{"compound": "Cu2Mg3(AsO4)3", "space_group": "C2/c", "method": "r2SCAN+rVV10", "crystallographic density Dx [g/cm^3]": 4.36, "energy relative to the most stable decomposition products [meV atom⁻¹]": -17, "cohesive energy Ec [eV atom⁻¹]": 4.73}
{"compound": "Rh(111) on MgTiO3(0001) (ilmenite structure)", "method": "r2SCAN+rVV10 with HSE06 band edges", "barrier height ΦBn [eV]": 2.16}
{"compound": "CaP(10-10)/SiSe2(110) interface", "method": "r2SCAN+rVV10 with HSE06 band edges", "valence band discontinuity ΔEv (positive if higher in CaP) [eV]": 1.96, "conduction band discontinuity ΔEc (positive if higher in CaP) [eV]": 0.331}
{"compound": "Sn(110) on top of ThN(111)", "method": "r2SCAN+rVV10", "work of separation [J/m^2]": 2.39, "shortest nearest-neighbor distance across the interface [Å]": 3.16, "work function difference (Sn minus ThN) [eV]": 0.853}
{"compound": "Ta2Ni(110) on top of GaSb(110)", "method": "r2SCAN+rVV10", "shortest nearest-neighbor distance across the interface [Å]": 2.58, "interface dipole potential [eV]": -0.506}
{"compound": "PdAs2(100) on top of CdZnTe2(100) [zincblende (110)]", "method": "r2SCAN+rVV10", "remark": "this method failed a lab check: work of separation", "work of separation [J/m^2]": 0.659}
{"compound": "Ni3S2(10-11) on top of MgAl2Se4(0001)", "method": "r2SCAN+rVV10", "remark": "this method failed a lab check: work of separation", "work of separation [J/m^2]": 0.304}
{"compound": "Bi2Te2S(0001)/RbO(011) interface", "method": "r2SCAN+rVV10 with HSE06 band edges", "valence band discontinuity ΔEv (positive if higher in Bi2Te2S) [eV]": 0.0404, "conduction band discontinuity ΔEc (positive if higher in Bi2Te2S) [eV]": -3.22}
{"compound": "IrSc in contact with a-ZrO2", "method": "r2SCAN with HSE06 band edges", "remark": "a learned potential made the glass; doubtful", "barrier height ΦBp [eV]": 4.18}
{"compound": "Fm-3m GeTe(100) on Pnma SrCaSi(001), fit 2", "method": "r2SCAN+rVV10 with HSE06 band edges", "valence band discontinuity ΔEv (positive if higher in GeTe) [eV]": 0.143, "conduction band discontinuity ΔEc (positive if higher in GeTe) [eV]": -0.417}
{"compound": "CuOs in contact with a-Al2O3", "method": "r2SCAN with HSE06 band edges", "remark": "a learned potential made the glass; doubtful", "barrier height ΦBp [eV]": 4.14}
{"compound": "R-3c MgCO3(10-14) on R-3c Ga2O3(10-11)", "method": "r2SCAN+rVV10 with HSE06 band edges", "valence band discontinuity ΔEv (positive if higher in MgCO3) [eV]": -0.310, "conduction band discontinuity ΔEc (positive if higher in MgCO3) [eV]": 2.21}
{"compound": "HfTaB2", "space_group": "Amm2", "method": "DFT-r2SCAN", "net magnetic moment μ [Bohr magnetons per atom]": 0.00}
{"compound": "HfNBr/BiOBr heterobilayer", "method": "r2SCAN+rVV10 with HSE06 band edges", "conduction band discontinuity ΔEc (positive if higher in HfNBr) [eV]": 0.832}
{"compound": "RbO(011) on top of ZnSiN2(100)", "method": "r2SCAN+rVV10", "work of separation [J/m^2]": 0.472, "shortest nearest-neighbor distance across the interface [Å]": 1.90, "interface dipole potential [eV]": -2.27}
{"compound": "trigonal La2O3(0001) on top of Ba3Nb2O8(0001)", "method": "r2SCAN+rVV10", "work of separation [J/m^2]": 0.712, "shortest nearest-neighbor distance across the interface [Å]": 2.46, "interface dipole potential [eV]": 1.82}